[rVV10] W2MoSe2Te4 (space group P-6m2), neutral interstitial W (W_i), 36-atom cell (remark: doubtful: the moment doesn't fit the electron count, so bands are partly filled on this k-mesh): total spin moment per cell = 0.665 μB, maximum atom-resolved spin moment = 0.087 μB
[HISS] MgY2GeO6 (11-20) surface (space group R-3), 8.1 Å film: EA = 2.08 eV
[DFT-PBEsol] ordered Ga0.4Al0.6 (space group R-3m), neutral Al vacancy (VAl) (next to 9 Al and 3 Ga), 65-atom cell: mean outward displacement of first-shell atoms from the defect site = -0.058 Å, maximum host-atom displacement = 0.108 Å
[DFT-r2SCAN] rutile RuO2 (110) surface, 12.6 Å film: γ_surf = 1.41 J/m2
[SCAN+rVV10] Na2MnSnSe4 (space group I-4), neutral Sn vacancy (VSn), 32-atom cell, from the pure elements (remark: doubtful: it includes the strain energy of another functional's geometry): energy of formation = 4.08 eV
[r2SCAN+rVV10] ordered Sr0.5Ca0.5MgCoGa2 (space group P4/mmm): electronic density of states near the Fermi level (within about 0.4 eV) = 0.304 states/eV per atom, spin polarization ratio near the Fermi energy = 36.03 %, maximum atom-resolved spin moment = 0.919 μB
[DFT-HSE06] Fe3Si4 (010) surface (space group C2/m), 7.2 Å film: electronic density of states near the Fermi level (within about 0.2 eV) = 0.304 states/eV per atom, spin polarization ratio near the Fermi energy = -14.97 %, maximum atom-resolved spin moment = 2.905 μB
[DFT (LDA)] In2Te5 (space group Cmc21) (remark: doubtful: it includes the strain energy of another functional's geometry): E_form = -0.16 eV/atom; vs expt.: In2Te5 (phase not stated): formation enthalpy = -175.3 kJ/mol (298.15 K)
[SevenNet-0 (machine-learned potential)] ordered BiSb2O4Br0.5Cl0.5 (space group I4/mmm): c44 = 6.65 GPa, polycrystalline Poisson's ratio ν (Hill average) = 0.343, longitudinal sound velocity vl (polycrystalline) = 3.539 km/s, vt (polycrystal) = 1.730 km/s, elastic Debye temperature θD = 224.2 K
[optB88-vdW] AuSn5Sb4 (100) surface (space group I4/mmm), 4.2 Å film: work function φ = 4.57 eV
[DFT-PBEsol] CdMg4ZnTe6 (space group Cm): directional harmonic mean hole mass ⟨1/mh*⟩⁻¹ = 0.424 m_0, mixing energy relative to CdZn5Te6 and CdMg5Te6 in the Cm structure = 8.407 meV atom⁻¹
[DFT-PBEsol] PtNi7Ge5Si3 (space group Pm), substitutional Mn on the Ni site (MnNi) (site 2 of 7), 1 in 14: electronic density of states near the Fermi level (within about 0.4 eV) = 0.336 states/eV per atom, spin polarization ratio near the Fermi energy = -9.29 %, total spin moment per cell = 1.052 μB, maximum atom-resolved spin moment = 1.182 μB
[PBEsol+DMFT] kotulskite (PdTe) (space group P63/mmc): maximum PM-phase persistent d-shell moment = 0.029 μB, largest unscreened (instantaneous) d-shell local moment = 0.746 μB, quasiparticle mass enhancement factor m*/mb = 1.032
[HISS] Ag5Sn, (010)-oriented film, about 9 Å thick ({110} on the underlying cubic axes): electronic density of states near the Fermi level (within about 0.2 eV) = 0.186 states/eV per atom
[DFT-PBEsol] Ti2NbAl9 (space group Immm): electronic density of states near the Fermi level (within about 0.4 eV) = 0.370 states/eV per atom, G_VRH = 97.94 GPa, E_Hill = 230.4 GPa, polycrystalline Poisson's ratio ν (Hill average) = 0.176, longitudinal sound velocity vl (polycrystalline) = 8.070 km/s, vt (polycrystal) = 5.059 km/s
[DFT-PBEsol] BaW2O6 (space group C2/m): electronic density of states near the Fermi level (within about 0.4 eV) = 0.012 states/eV per atom
[PBEsol+DMFT] Co2PdNi6 (001) surface (space group C2/m), 7.1 Å film: calculated band gap = 0.00 eV
[DFT-HSE06] SrPdTe (space group I41md), (110) surface, 4.7 Å film: avg. NN distance rNN = 2.771 Å, film thickness (nucleus to nucleus) = 3.731 Å, minimum distance between any two atoms = 2.586 Å
[rVV10] VPt3S4Se4 (space group Pm), freestanding sheet, 1 layer (remark: doubtful): ionization potential (IP) = 5.42 eV
[DFT (LDA)] Cu5ZnO8 (space group F-43m): electronic density of states near the Fermi level (within about 0.4 eV) = 1.005 states/eV per atom, maximum atom-resolved spin moment = 0.004 μB
[TM] B-V2O5 (space group C2/c), substitutional Cl on the O site (Cl_O) (site 1 of 3), 10% Cl: calculated widest DOS gap near the Fermi level EF = 0.936 eV, calculated E_LUMO − E_HOMO = 0.155 eV; vs expt.: undoped V2O5 (Pmmn): band gap = 2.34 eV
[vdW-DF2] Ca2AuBi (space group Fm-3m) (remark: doubtful: it includes the strain energy of another functional's geometry): E_form = -0.95 eV/atom
[DFT-HSE06] Nb4Mo3Cr (110) surface (space group P4/mmm), 9.0 Å film (remark: doubtful: it includes the strain energy of another functional's geometry): γ_surf = 2.80 J/m2
[r2SCAN+D3(BJ)] NbPd9Ag2 (space group P4/mmm), neutral Pd-on-Ag antisite defect (PdAg), 24-atom cell: electronic density of states near the Fermi level (within about 0.4 eV) = 0.803 states/eV per atom
[DFT-r2SCAN] Sc5SeS5 (100) surface (space group C2/m), 5.5 Å film: avg. NN distance rNN = 2.534 Å, film thickness (nucleus to nucleus) = 3.942 Å, minimum distance between any two atoms = 2.411 Å
[HSE06+D3(BJ)] Bi4As2S3 (space group P-3m1), Se substituting for S (3-fold site), 1 in 12: calculated widest DOS gap near the Fermi level EF = 0.859 eV, calculated E_LUMO − E_HOMO = 0.859 eV
[DFT-PBEsol] Rh2AgZn3 (space group P4/mmm): incompressibility = 161 GPa
[TPSS] HfSnGe2O8 (space group Imm2), neutral Hf-on-Ge antisite defect (HfGe) (site 1 of 2), 36-atom cell, from the pure elements (remark: doubtful: it includes the strain energy of another functional's geometry): energy of formation = -5.42 eV
[DFT-PBEsol] Ti6VMoC4 (space group R3m), neutral C vacancy (Vac_C) (next to 1 Mo, 4 Ti and 1 V), 24-atom cell: electronic density of states near the Fermi level (within about 0.4 eV) = 0.791 states/eV per atom
[MS1] MgCN2 (110) surface (space group I-42d), 9.5 Å film (remark: doubtful: it includes the strain energy of another functional's geometry): γ_surf = 0.41 J/m2
[DFT-PBEsol] SnPtS2Te2 (space group Imm2): incompressibility = 32 GPa
[MS-PBEl] Cr7Ge (space group P4/mmm), middle pair (remark: doubtful): electronic density of states near the Fermi level (within about 0.4 eV) = 0.458 states/eV per atom, spin polarization ratio near the Fermi energy = -75.79 %, total spin moment per cell = 4.103 μB, maximum atom-resolved spin moment = 2.413 μB